Simulation summary

[DFT-r2SCAN] PtS4Se2Zr2 in C2/m (remark: doubtful): electron effective mass = 0.41 electron masses
[DFT-HSE06] NaZnCl3 in R-3, on the lattice of NaMnCl3: theoretical smallest direct gap = 5.453 eV